Calculated properties

With r2SCAN+rVV10, we obtain for Na2Ag2TiS4 in I-42m an electron density of states mass of 4.5 m_e, an effective density of conduction states at 300 K of 2.4e+20 per cm³, a distance to the next conduction band of 0.01 eV, a hole mass of 0.87 m_e, a hole density of states mass of 2.5 m_e and an effective density of valence states at 300 K of 1e+20 per cm³.
Calculations on Ce2ZrSe5 in Pnma with r2SCAN yield an electron density of states mass of 0.71 m_e, an effective density of conduction states at 300 K of 1.5e+19 per cm³, a distance to the next conduction band of its spin of 0.11 eV, a distance to the conduction bottom of the other spin of 0.27 eV, a hole mass of 16 m_e and a hole density of states mass of 6.6 m_e.
Calculations on Tl2PbPo2 in R-3m with r2SCAN+rVV10 yield an electron density of states mass of 0.58 m_e, an effective density of conduction states at 300 K of 1.1e+19 per cm³, a distance to the next conduction band of 0.48 eV, a hole mass of 0.15 m_e, a hole density of states mass of 0.20 m_e and an effective density of valence states at 300 K of 2.2e+18 per cm³.
Calculations on SrB2Se6 in Cmce with r2SCAN+rVV10 yield an electron density of states mass of 0.90 m_e, an effective density of conduction states at 300 K of 2.2e+19 per cm³, a distance to the next conduction band of 0.25 eV, a hole mass of 0.55 m_e, a hole density of states mass of 0.54 m_e and an effective density of valence states at 300 K of 9.9e+18 per cm³.
With r2SCAN, we obtain for GaAsO3 in R3m an electron density of states mass of 0.38 m_e, an effective density of conduction states at 300 K of 5.8e+18 per cm³, a distance to the next conduction band of 2.05 eV, a hole mass of 1.8 m_e, a hole density of states mass of 1.9 m_e and an effective density of valence states at 300 K of 6.5e+19 per cm³.
With r2SCAN, we obtain for AgCd(SO4)2 in C2/m an electron density of states mass of 6.1 m_e, an effective density of conduction states at 300 K of 3.7e+20 per cm³, a distance to the next conduction band of its spin of 3.76 eV, a hole mass of 1.8 m_e, a hole density of states mass of 1.8 m_e and an effective density of valence states at 300 K of 6e+19 per cm³.
With r2SCAN, we obtain for Ag2CuPSe4 in I-4 an electron density of states mass of 0.11 m_e, an effective density of conduction states at 300 K of 8.8e+17 per cm³, a distance to the next conduction band of 1.24 eV, a hole mass of 0.85 m_e, a hole density of states mass of 4.0 m_e and an effective density of valence states at 300 K of 2e+20 per cm³.
Calculations on LuCuOS in P4/nmm with r2SCAN yield an electron density of states mass of 0.32 m_e, an effective density of conduction states at 300 K of 4.4e+18 per cm³, a distance to the next conduction band of 0.64 eV, a hole mass of 1.2 m_e, a hole density of states mass of 3.2 m_e and an effective density of valence states at 300 K of 1.4e+20 per cm³.
Calculations on LiAlB14 in Imma with r2SCAN yield an electron density of states mass of 0.75 m_e, an effective density of conduction states at 300 K of 1.6e+19 per cm³, a distance to the next conduction band of 1.58 eV, a hole mass of 0.82 m_e, a hole density of states mass of 0.83 m_e and an effective density of valence states at 300 K of 1.9e+19 per cm³.
Calculations on AlAmTeO6 in P-31c with r2SCAN yield an electron density of states mass of 15 m_e, an effective density of conduction states at 300 K of 1.4e+21 per cm³, a distance to the next conduction band of its spin of 0.00 eV, a distance to the conduction bottom of the other spin of 1.48 eV, a hole mass of 7.6 m_e and a hole density of states mass of 12 m_e.
Calculations on Ba3Mn2TiO9 in P6_3/mmc with r2SCAN+U yield an electron density of states mass of 13 m_e, an effective density of conduction states at 300 K of 1.2e+21 per cm³, a distance to the next conduction band of its spin of 0.00 eV, a hole mass of 2.1 m_e, a hole density of states mass of 1.9 m_e and an effective density of valence states at 300 K of 6.5e+19 per cm³.
Calculations on Cr2GeVS6 in R3 with r2SCAN yield an electron density of states mass of 1.0 m_e, an effective density of conduction states at 300 K of 2.7e+19 per cm³, a distance to the next conduction band of its spin of 0.37 eV, a hole mass of 5.6 m_e, a hole density of states mass of 6.6 m_e and an effective density of valence states at 300 K of 4.2e+20 per cm³.